First-principles data

compound; space group; functional; result
Pt1 Rh1 V2; P4/mmm, no. 123; r2SCAN; "11 component of the elastic stiffness tensor in Voigt notation 301 GPa; 12 component of the elastic stiffness tensor in Voigt notation 197 GPa; 13 component of the elastic stiffness tensor in Voigt notation 154 GPa; 33 component of the elastic stiffness tensor in Voigt notation 408 GPa; 44 component of the elastic stiffness tensor in Voigt notation 142 GPa; 66 component of the elastic stiffness tensor in Voigt notation 193 GPa"
Sr2Au2Al3; C2/m; r2SCAN; "Im ε_inter at ħω = 0.5 eV 49; Im ε_inter at ħω = 0.75 eV 33; Im ε_inter at ħω = 1 eV 27; Im ε_inter at ħω = 1.25 eV 22; Im ε_inter at ħω = 1.5 eV 23; Im ε_inter at ħω = 2 eV 16"